DFT results

Dicarbonyl(cyclopentadienyl)(ethyl)ruthenium adsorbed on a full inhibitor layer of butanethiol (bound by BuSH → C4H9S* + ½ H2; 5.6 per nm²), less one molecule per cell, on bare TiN(100) (1.78 nm² cell) was studied in r²SCAN+rVV10 (remark: not checked against measurements; its electronic state is in doubt; the reference layer relaxed to a lower form), where its molecular adsorption energy (negative if bound) equals -0.50 eV. MoO2Br2 adsorbed on a full inhibitor layer of butanethiol (bound by BuSH → C4H9S* + ½ H2; 6.1 per nm²), less one molecule per cell, on pristine W(110) (1.48 nm² periodic slab model) was studied in optB88-vdW//r²SCAN+rVV10 (remark: not checked against measurements; it binds more strongly between the inhibitors; the adsorbed precursor is ionized, so this holds only at about one per cell; the reference layer relaxed to a lower form), where its molecular adsorption energy (negative if bound) equals -1.13 eV.